Computed values

In₂GaAl₃P₆ in P-4m2, No. 115
functional: r2SCAN+SOC
volume: 22 Å³/atom

Ru₇Ir in Fmm2, No. 42
functional: GFN1-xTB (tight binding)
volume: 14 Å³/atom

Pb₂SnNbO₆ in R3m, No. 160
functional: SOGGA
volume: 14 Å³/atom

ZrHfMo in I4mm, No. 107
functional: MACE-MPA-0 (machine-learned potential)
volume: 20 Å³/atom